Calculated properties

RPBE//rev-vdW-DF2 run on surface reaction CH3CHCH2_ads → CH2CHCH2_ads + H_ads on TiN(100), N/Ti termination finished: transition-state energy referenced to the vapour-phase reactant = 1.51 eV
RPBE//rev-vdW-DF2 run on surface reaction SiHCl3_ad → SiHCl2_ad + Cl_ad on Si-terminated NbSi2(10-12) in the presence of 11.7 coadsorbed F per nm², A = 1.53 nm² (remark: the layer has a lower arrangement that the search missed; the barrier may be too high, as the path starts above the reactants' lowest state; the surface itself rearranges; counts from the reactant's rearranged layer; the top may be too high, as its layer is in a higher form than the reactant's; may include a further rebuilding of the surface) finished: transition-state energy referenced to the vapour-phase reactant = 2.25 eV